Computed values

* Ni$_{4}$Mg$_{4}$Pu$_{3}$ (Immm, #71): DFT-r2SCAN formation energy per atom -0.12 eV/atom